First-principles data

Within mBEEF, a Sn atom occupying a Nb lattice site (SnNb) in Nb₄O₅ (P4₂/nmc) (on 1 of 16 sublattice sites) (remark: doubtful: it includes the strain energy of another functional's geometry) is found to have a substitution energy E_sub of 2.97 eV.

Within GGA-PBEsol, Mg substituting for Si in NiSi2 (Fm-3m) (1 in 32) (remark: doubtful) is found to have a substitution energy E_sub of -0.23 eV.

Within r²SCAN, Sn substituting for Si (site 3 of 6) in GeSi3 (P3m1) (1 in 24) is found to have a substitution energy E_sub of 0.61 eV.

Within OFR2, a Bi atom occupying a Nb lattice site (BiNb) (6-fold site) in NbSeO₅ (P1) (on 1 of 4 sublattice sites) (remark: doubtful: it includes the strain energy of another functional's geometry) is found to have a substitution energy E_sub of 7.05 eV.

Within GGA-PBEsol, an Au atom occupying a Ni lattice site (AuNi) in Ag₃NiCo₄ (Pmm2) (on 1 of 4 sublattice sites) is found to have a substitution energy E_sub of 0.03 eV.

Within HSE, an Y atom occupying a Sr lattice site (YSr) (site 3 of 3) in delta-SrSiO₃ (on 1 of 6 sublattice sites) (remark: doubtful: it includes the strain energy of another functional's geometry) is found to have a substitution energy E_sub of 1.34 eV.

A Ga atom occupying an Al lattice site (GaAl) in AlCu₂CaS₄ (I4̄2m) (on 1 of 4 sublattice sites) was studied in r²SCAN, where its substitution energy E_sub equals 1.05 eV.

A Sn atom occupying a Ti lattice site (SnTi) (next to 5 C and 1 N) in NbTiCN (C2/m) (on 1 of 12 sublattice sites) was studied in SevenNet-l3i5 (machine-learned potential), where its substitution energy E_sub equals 6.06 eV.

A Ge atom occupying an As lattice site (GeAs) in ZrBaAs₂O₈ (P3̄) (on 1 of 6 sublattice sites) was studied in r²SCAN, where its substitution energy E_sub equals 1.37 eV.

A Ti atom occupying a Zr lattice site (TiZr) in RuZrI₆ (P31m) (on 1 of 6 sublattice sites) was studied in LDA (remark: doubtful: it includes the strain energy of another functional's geometry), where its substitution energy E_sub equals 0.73 eV.

An I atom occupying a Te lattice site (ITe) (site 1 of 2) in Hg₅S₂Te₃ (F222) (on 1 of 9 sublattice sites) was studied in PET-OMAD-S+D3(BJ) (machine-learned potential), where its substitution energy E_sub equals -0.75 eV.

An As atom occupying a Se lattice site (AsSe) (site 1 of 4) in Sn₃Ti₂S₆Se₄ (P3m1) (on 1 of 12 sublattice sites) was studied in PET-OMat-S+D3(BJ) (machine-learned potential), where its substitution energy E_sub equals 1.38 eV.

Within HSE, Zn substituting for Sn (next to 6 In and 6 Sn) in In7Sn5 (Pmm2) (1 in 15) is found to have a substitution energy E_sub of 0.13 eV.

Within r2SCAN+D3(BJ), a Sb atom occupying a Si lattice site (SbSi) in GaLiSi₂O₆ clinopyroxene (C2/c) (on 1 of 8 sublattice sites) is found to have a substitution energy E_sub of 7.01 eV.

A Ca atom occupying a Ba lattice site (CaBa) (10-fold site) in IrBaO₃ (C2/c) (on 1 of 6 sublattice sites) was studied in SevenNet-l3i5 (machine-learned potential), where its substitution energy E_sub equals 0.08 eV.

A Pt atom occupying a Si lattice site (PtSi) in MgSiO₃ post-perovskite (Cmcm) (on 1 of 6 sublattice sites) was studied in HSE (remark: doubtful: two programs disagree under PBEsol), where its substitution energy E_sub equals 6.88 eV.

A Mn atom occupying a Co lattice site (MnCo) (site 2 of 3) in AlCo₄W (P3̄m1) (on 1 of 24 sublattice sites) was studied in GGA-PBEsol (remark: doubtful), where its substitution energy E_sub equals -0.29 eV.

Within BEEF-vdW, a Hg atom occupying an Al lattice site (HgAl) (site 3 of 8) in Al₈MoTaTi₂ (Pmm2) (on 1 of 16 sublattice sites) (remark: doubtful: it includes the strain energy of another functional's geometry) is found to have a substitution energy E_sub of 1.93 eV.

A N atom occupying an O lattice site (NO) in BiY₂O₂ (I4/mmm) (on 1 of 10 sublattice sites) was studied in GGA-PBEsol, where its substitution energy E_sub equals 4.09 eV.

Within PET-MAD-S 1.6 (machine-learned potential), a Nb atom occupying a Hf lattice site (NbHf) (site 2 of 4) in Hf₇C₃ (R3̄m) (on 1 of 28 sublattice sites) is found to have a substitution energy E_sub of 0.50 eV.

Within r²SCAN, an As atom occupying a P lattice site (AsP) in Pd₅LaP (P4/mmm) (on 1 of 4 sublattice sites) is found to have a substitution energy E_sub of 0.30 eV.

Within GGA-PBEsol, a Ba atom occupying an Y lattice site (BaY) in YLaP₂ (P4/mmm) (on 1 of 8 sublattice sites) is found to have a substitution energy E_sub of 2.00 eV.

Within r²SCAN, a Sc atom occupying a Nb lattice site (ScNb) in BiPd₉Nb₂ (P4/mmm) (on 1 of 4 sublattice sites) is found to have a substitution energy E_sub of -2.41 eV.

Within N12, a Si atom occupying a Ga lattice site (SiGa) in GaNb₆Ti (Amm2) (on 1 of 4 sublattice sites) (remark: doubtful: it includes the strain energy of another functional's geometry) is found to have a substitution energy E_sub of -0.58 eV.